GaN (0001) face bearing NH₃ on one in four first-layer Ga atoms and NH₂ on all the others, once Cl has displaced 5.7 NH₂/nm², reaction NH2(surface) + 1/2 Cl2(g) → Cl(surface) + 1/2 N2(g) + H2(g), surface unit cell of 1.05 nm²
functional: RPBE//r2SCAN+rVV10
remark: not checked against measurements; the polar slab has an unscreened field
mean ΔE_rxn from zero up to this coverage: -1.02 eV

amorphous HfO2 on amorphous In2O3, In atom (bonded to 5 O at 2.08 to 2.19 Å; 2.7 Å from the defect's centre; 3.5 Å into the amorphous In2O3 from the interface) at interstitial H (charge +1; 2.1 Å into the amorphous In2O3 from the interface) in a stack
functional: PBEsol ΔSCF on HSE06 geometries
remark: atoms' shifts narrowly missed their lab check; one small model of the interface
change in the same atom's In 3d binding energy on introducing the defect: 0.35 eV
In 3d binding-energy shift excluding final-state screening, vs. the same atom with no defect: 0.38 eV
final-state component of the In 3d CLS vs. the same atom in the defect-free cell: -0.03 eV

first transition state in the aqueous cleavage of the Ga-O bond of Ga(OH)2(H2O)-OSn(OH)3 (a cluster model of an oxide of In, Ga, Zn or Sn, such as IGZO or ITO) by HF with H3O⁺, 3 further explicit waters, etchant at 1 mol/L, its parts already together, a path on which the metal first binds the new group; at this point: Ga-F forms and 2 H transfers
functional: B3LYP-D4/C-PCM
r(Ga–O_leaving): 1.983 Å
imaginary frequency magnitude: 92 cm⁻¹
d(Ga–F) of the forming bond: 2.496 Å
angle of the bond being formed to the leaving-group bond: 81 degrees

MgO in Fm3̄m, #225, Li–Li complex (Li_Mg–Li_Mg), net charge -1, spin state S = 1/2, defect symmetry ~C2v
functional: DD-PBE0 on HSE06 geometries
remark: HSE06, which gave the structure, may spread the hole too far
total spin population on the Li atoms: 0.00 electrons
total spin population on the Mg atoms: -0.01 electrons
total spin population on the O atoms: 1.01 electrons

GaAs(110) passivated by one OH on each outermost Ga and one H on each outermost As, etch step *Ga + *AsH + HF(g) + NH3(g) → *Ga-F + *AsH-H + NH3(g) (HF splitting its H-F bond over Ga and AsH, with NH3 as the proton's relay), surface unit cell of 1.35 nm²
functional: ωB97M-V//r2SCAN+rVV10
remark: not checked against measurements; the surface is metastable, as it has a lower form
coadsorption energy of the two molecules before reaction (negative = bound): -1.36 eV

bixbyite In₂O₃ in Ia3̄, #206, H–N complex (Hᵢ–N_O), net spin moment: 0 μB for charge +2, 1 μB for charge +1, metastable defect configuration for charge +2
functional: DD-r2SCAN
remark: one charge is never the lowest (negative U); a lower electronic state was found; one vibration describes it poorly; the host also self-traps holes; such barriers missed their lab check, and real ones can be far lower
hole capture barrier Eb (classical, CCD, initial charge state q = +1): 0.27 eV

a-Ga-Zn-O (cation ratio Ga:Zn = 1:1), Zn atom (bonded to 4 O; 2.37 Å from the defect) at interstitial H (charge +1; as a hydroxyl; nearest metals Zn at 2.4 Å, Zn at 2.4 Å, Zn at 2.4 Å, Zn at 2.7 Å and Ga at 2.7 Å)
functional: LAK on r2SCAN geometries
remark: such values missed their lab check; a learned potential made the glass
nuclear quadrupole coupling constant C_Q of ⁶⁷Zn: -28.2 MHz

SiH₂Cl₂ on Si-terminated CoSi₂(111) with 3.4 acac nm⁻² preadsorbed, 1.49 nm² cell, acac: acetylacetonate
functional: rev-vdW-DF2
remark: the surface itself rearranges; the layer rearranges into a lower form than its reference; an adsorbed state may be short-lived; the layer has a lower arrangement that the search missed
maximum Cl-Si bond length within the adsorbate: 2.06 Å
silicon–hydrogen bond length in the adsorbate: 1.48 Å